We ran MACE-MPA-0 (machine-learned potential) on a Li substitutional on Ta (Li<sub>Ta</sub>) in trigonal tantalum disilicide [P3<sub>2</sub>12, No. 153] (1 in 9) and found that its energy of substitution is 2.33 eV.
We ran PBEsol on Al substituting for Nb in NbO [Pm-3m] (1 in 12) and found that its energy of substitution is 0.84 eV.
We ran r²SCAN+SOC on Sb substituting for Al (next to 3 C) in Al8C3N4 [R-3m] (1 in 24) (remark: doubtful: it includes the strain energy of another functional's geometry) and found that its energy of substitution is 4.26 eV.
We ran SOGGA on a Na substitutional on Ca (Na<sub>Ca</sub>) (8-fold site) in tetragonal Ca<sub>2</sub>Ir<sub>2</sub>GaSi [P4mm, No. 99] (1 in 8) (remark: doubtful: it includes the strain energy of another functional's geometry) and found that its energy of substitution is 1.12 eV.
We ran r²SCAN+rVV10 on Cd substituting for Bi in tetradymite-type Bi2Te2Se [R-3m] (1 in 14) (remark: doubtful: it includes the strain energy of another functional's geometry) and found that its energy of substitution is 0.43 eV.
We ran PBEsol on a Pd substitutional on Ag (Pd<sub>Ag</sub>) (next to 5 Ag, 4 Au and 3 In) in monoclinic Au<sub>2</sub>Ag<sub>3</sub>In<sub>2</sub> [C2/m, No. 12] (1 in 12) and found that its energy of substitution is -0.51 eV.
We ran HSE06 on P substituting for As in Pt5NiAs [Pmmm] (1 in 4) (remark: doubtful: it includes the strain energy of another functional's geometry) and found that its energy of substitution is -1.73 eV.
When a W substitutional on Mo (W<sub>Mo</sub>) in rhombohedral Ta<sub>4</sub>Mo<sub>2</sub>RuCo [R-3m, No. 166] (1 in 8) is calculated with r²SCAN, the energy of substitution is 0.30 eV.